| Formula | Symmetry | System | Functional | Remark | Equilibrium activation energy of diffusion by N vacancies, from its most stable site (Ta-rich) [eV] | Equilibrium activation energy of diffusion by N vacancies, from its most stable site (N-rich) [eV] |
|---|---|---|---|---|---|---|
| TaN | P-6m2, no. 187 | Ni in solid solution, rich limits set by the pure elements or spontaneous vacancies, ignoring other compounds | PBEsol on r2SCAN geometries | the same calculation in r2SCAN missed its lab check; may not be converged with the cell's size; this route is in doubt | 6.01 | 14.01 |